formula	space group	system	theory	remark	result	lab value
tetragonal Pt5GaBi	P4/mmm, #123	arsenic substituting for bismuth (AsBi), 1/4 substitution	DFT-r2SCAN	-	unit-cell edge length a 3.967 Å; c 7.593 Å; average distance from the dopant site to its 8 nearest neighbors 2.668 Å; lattice volume change on a per-atom basis -2.222 %	-
ScIn3S6	P21/m	neutral In vacancy (site 2 of 3), 40-atom cell	BEEF-vdW	doubtful	net magnetic moment of the simulation cell (spin only) 0.331 μB; largest on-site spin moment 0.086 μB	-
monoclinic BAl4PSb2As2	Pm, #6	-	MACE-MPA-0 (machine-learned potential)	-	volume per atom 23 Å³/atom	-
monoclinic ordered Cd0.5Zn0.5S0.5Se0.5	Pm, #6	-	DFT-r2SCAN	-	unit-cell edge length a 6.627 Å; cell parameter along the b axis 4.052 Å; c 7.136 Å; mass density 5.006 g cm⁻³; ⟨dNN⟩ 2.420 Å; lattice parameter β (conventional cell) 90.02 degrees	-
Zr4AgZn	P4/mmm	(101) surface, 9.4 Å film	DFT-HSE06	doubtful: it includes the strain energy of another functional's geometry	surface formation energy 1.9 J/m^2	-
orthorhombic Ta4N3	Fmmm, #69	-	DFT-r2SCAN	-	DOS within ~0.4 eV of EF 0.296 states/eV per atom	-
orthorhombic ZrTi2N4	Cmcm, #63	antimony substituting for titanium (SbTi), 12.5% Sb doping	DFT-HSE06	-	DOS within ~0.4 eV of EF 0.056 states/eV per atom	-
Cd2Zn3Se2Te3	Cm	(010) surface, 4.3 Å film	DFT-HSE06	-	calculated band gap 3.0 eV	-
tetragonal Mg2SiO4	I4_1/amd, #141	-	DFT (LDA)	-	calculated widest DOS gap near the Fermi level EF 4.997 eV; calculated gap between the highest occupied and lowest unoccupied levels 4.997 eV	Mg2SiO4 (forsterite, Pnma): optical gap = 7.5 eV (single crystal, onset of absorption, possibly excitonic, band gap may be higher, optical transmission)
trigonal Ti3TaAl2N2	P3m1, #156	neutral aluminum vacancy (VAl) (next to 6 Al and 6 Ti), calculated in a cell of 32 atoms	HSE12	-	DOS within ~0.4 eV of EF 0.337 states/eV per atom	-
tetragonal KAgSe(100)	P4/nmm, #129	17.8 Å thick film	HSEsol	-	calculated band gap 1.3 eV	-
orthorhombic LaY5Sn3N2	Imm2, #44	-	SevenNet-0 (machine-learned potential)	-	aggregate shear-wave velocity VS 1.820 km/s; Debye temperature from elastic wave velocities 206.6 K	-
triclinic In12C2PN3	P1, #1	-	PET-MAD-S 1.6 (machine-learned potential)	-	aggregate shear-wave velocity VS 1.932 km/s; Debye temperature from elastic wave velocities 244.7 K	-
tetragonal Mg4YPt5	P4/mmm, #123	neutral platinum-on-magnesium antisite defect (PtMg) (10-fold site), calculated in a cell of 40 atoms	DFT-PBEsol	-	DOS within ~0.4 eV of EF 0.340 states/eV per atom	-
orthorhombic BeHg3Te2S2	Cmm2, #35	-	DFT-r2SCAN	doubtful: the cell and its end members may not have kept one structure	alloy formation enthalpy from the P-43m parent compounds BeHg3Te4 and BeHg3S4 29.81 meV atom⁻¹	-
Sc5Co4Cu	P4/mmm	(110) surface, 8.7 Å film	HSE12s	-	work function φ 3.5 eV	-
CrAl3	I4/mmm	W substituting for Cr, 1 in 8	HISS	-	DOS within ~0.4 eV of EF 0.201 states/eV per atom; DOS spin polarization near EF -7.61 %; net magnetic moment of the simulation cell (spin only) 1.502 μB; largest on-site spin moment 3.783 μB	-
tetragonal Sc2TiMnSi2	P-4m2, #115	copper substituting for manganese (CuMn), 1/4 substitution	DFT-PBEsol	-	ΔE_sub 0.2 eV	-
monoclinic ordered Zr0.5Ti0.5GeO4	P2, #3	neutral germanium vacancy (VGe) (site 2 of 2), calculated in a cell of 24 atoms	DFT-r2SCAN	-	average nearest-neighbor outward relaxation at the defect site 0.225 Å; maximum host-atom displacement 0.599 Å	-
monoclinic SnB2O3F2	Cm, #8	-	r²SCAN+rVV10	-	unit-cell edge length a 4.498 Å; cell parameter along the b axis 7.791 Å; c 4.638 Å; mass density 4.624 g cm⁻³; ⟨dNN⟩ 1.555 Å; average nearest-neighbor distance around Sn (CN = 3) 2.285 Å	-
monoclinic MnZrS3	P2_1/m, #11	-	PBEsol+SOC	-	magnetic moment per atom 1.0 Bohr magnetons per atom	-
monoclinic Pt5Ag6	C2/m, #12	-	DFT-PBEsol	without LO-TO splitting	highest-frequency Γ mode without LO–TO splitting 190 1/cm	-
trigonal Sc2S3	P-3m1, #164	atomically thin sheet, number of layers: 1	DFT (LDA)	-	reciprocal of the direction-averaged inverse hole effective mass 0.330 m₀	-
PtNi2Cu3	P3m1	(11-20) surface, 6.5 Å film	HISS	-	magnetic moment per atom 0.4 Bohr magnetons per atom	-